{"compound": "ScGe2InTe5", "space_group": "P3m1", "method": "rev-vdW-DF2", "remark": "doubtful", "electronic DOS in a window of about ±0.2 eV centered on the Fermi energy [states/eV per atom]": 0.145}
{"compound": "orthorhombic Ni₄AuCuSn₂", "space_group": "Amm2", "method": "r2SCAN", "electronic DOS in a window of about ±0.2 eV centered on the Fermi energy [states/eV per atom]": 0.564}
{"compound": "antiperovskite Gd₃AlC", "method": "revPBE", "electronic DOS in a window of about ±0.2 eV centered on the Fermi energy [states/eV per atom]": 0.517, "spin polarization around the Fermi energy [%]": -25.79, "highest spin magnetic moment among all atomic sites [μ_B]": 7.209}
{"compound": "hexagonal CdSnTeSe", "space_group": "P6̄m2", "system": "lattice parameters set to CdGeTeSe values", "method": "vdW-DF-C09", "remark": "doubtful", "electronic DOS in a window of about ±0.2 eV centered on the Fermi energy [states/eV per atom]": 0.097}
{"compound": "rhombohedral NbZrC₂", "space_group": "R3̄m", "method": "LDA", "electronic DOS in a window of about ±0.2 eV centered on the Fermi energy [states/eV per atom]": 0.322, "⟨v_F⟩ [10⁵ m/s]": 6.221}
{"compound": "AuO4I", "space_group": "I-42m", "method": "LDA", "remark": "doubtful: it relaxed to a cell whose proportions differ from the given one's by over 8%", "electronic DOS in a window of about ±0.2 eV centered on the Fermi energy [states/eV per atom]": 0.238}
{"compound": "hexagonal Zr₂CO", "space_group": "P6₃/mmc", "method": "PBEsol", "electronic DOS in a window of about ±0.2 eV centered on the Fermi energy [states/eV per atom]": 0.255}
{"compound": "orthorhombic TaWN₂", "space_group": "Pmm2", "system": "+2% (010) biaxial strain", "method": "PBE", "electronic DOS in a window of about ±0.2 eV centered on the Fermi energy [states/eV per atom]": 0.429, "⟨v_F⟩ [10⁵ m/s]": 4.817, "energy relative to the unstrained structure [meV/atom]": 19.31, "mean in-plane stress σ_∥ (positive = tensile) [GPa]": 14.30}
{"compound": "hexagonal beryllium (Be)", "space_group": "P6₃/mmc", "method": "r2SCAN", "remark": "doubtful", "electronic DOS in a window of about ±0.2 eV centered on the Fermi energy [states/eV per atom]": 0.056}
{"compound": "aluminium (Al)", "system": "at 9 GPa", "method": "rSCAN", "electronic DOS in a window of about ±0.2 eV centered on the Fermi energy [states/eV per atom]": 0.324, "⟨v_F⟩ [10⁵ m/s]": 15.53}
{"compound": "trigonal BiPTe", "space_group": "P3m1", "method": "PBE+D3(BJ)", "electronic DOS in a window of about ±0.2 eV centered on the Fermi energy [states/eV per atom]": 0.060}
{"compound": "hexagonal LaPt₅", "space_group": "P6/mmm", "method": "r2SCAN", "electronic DOS in a window of about ±0.2 eV centered on the Fermi energy [states/eV per atom]": 0.674}
{"compound": "trigonal NbWSe₂Te₂", "space_group": "P3m1", "system": "(0001) biaxial strain, ε_∥ = -3%, ε_⊥ = 0", "method": "PBE+D3(BJ)", "electronic DOS in a window of about ±0.2 eV centered on the Fermi energy [states/eV per atom]": 0.757, "energy relative to the unstrained structure [meV/atom]": 25.43, "mean in-plane stress σ_∥ (positive = tensile) [GPa]": -5.825}
{"compound": "tetragonal NbZrO₄", "space_group": "P4̄m2", "method": "TPSS", "electronic DOS in a window of about ±0.2 eV centered on the Fermi energy [states/eV per atom]": 0.650}
{"compound": "rhombohedral RuCo₃Si₄", "space_group": "R3", "system": "+2% (0001) biaxial strain", "method": "PBE", "electronic DOS in a window of about ±0.2 eV centered on the Fermi energy [states/eV per atom]": 0.615, "spin polarization around the Fermi energy [%]": -52.19, "highest spin magnetic moment among all atomic sites [μ_B]": 0.285, "energy relative to the unstrained structure [meV/atom]": 10.23, "mean in-plane stress σ_∥ (positive = tensile) [GPa]": 6.802}
{"compound": "TiCo2Ni", "space_group": "P4/mmm", "method": "PBEsol", "electronic DOS in a window of about ±0.2 eV centered on the Fermi energy [states/eV per atom]": 0.945, "⟨v_F⟩ [10⁵ m/s]": 2.384, "spin polarization around the Fermi energy [%]": -51.84, "highest spin magnetic moment among all atomic sites [μ_B]": 0.874}
{"compound": "SrAu5", "space_group": "P6/mmm", "method": "AM05", "electronic DOS in a window of about ±0.2 eV centered on the Fermi energy [states/eV per atom]": 0.326}
{"compound": "monoclinic As₄S₃Te₃", "space_group": "C2/m", "system": "lattice parameters set to Sb₄S₃Te₃ values", "method": "PBE", "remark": "doubtful", "electronic DOS in a window of about ±0.2 eV centered on the Fermi energy [states/eV per atom]": 0.111}
{"compound": "Pt2Ni2GeSi3", "space_group": "Pm", "system": "+2% biaxial strain in the (100) plane, other dimensions held", "method": "PBE", "electronic DOS in a window of about ±0.2 eV centered on the Fermi energy [states/eV per atom]": 0.292, "energy relative to the unstrained structure [meV/atom]": 11.36, "mean in-plane stress σ_∥ (positive = tensile) [GPa]": 6.117}
{"compound": "trigonal MoSiC₂", "space_group": "P3m1", "system": "at 12 GPa", "method": "r2SCAN", "electronic DOS in a window of about ±0.2 eV centered on the Fermi energy [states/eV per atom]": 0.413}
{"compound": "PtCoO₂ delafossite", "method": "LDA+U", "remark": "doubtful", "electronic DOS in a window of about ±0.2 eV centered on the Fermi energy [states/eV per atom]": 0.123}
{"compound": "hexagonal CaIn₂", "space_group": "P6₃/mmc", "system": "(0001) biaxial strain, ε_∥ = +2.4%, ε_⊥ = 0", "method": "PBEsol", "electronic DOS in a window of about ±0.2 eV centered on the Fermi energy [states/eV per atom]": 0.193, "energy relative to the unstrained structure [meV/atom]": 9.940, "mean in-plane stress σ_∥ (positive = tensile) [GPa]": 2.781}
{"compound": "monoclinic Co₄GeSi₃", "space_group": "Pm", "method": "LAK", "electronic DOS in a window of about ±0.2 eV centered on the Fermi energy [states/eV per atom]": 0.252, "spin polarization around the Fermi energy [%]": 4.39, "highest spin magnetic moment among all atomic sites [μ_B]": 0.754}
{"compound": "trigonal ZrTi₂N₃", "space_group": "P3̄m1", "system": "at 5 GPa", "method": "PBEsol", "electronic DOS in a window of about ±0.2 eV centered on the Fermi energy [states/eV per atom]": 0.346}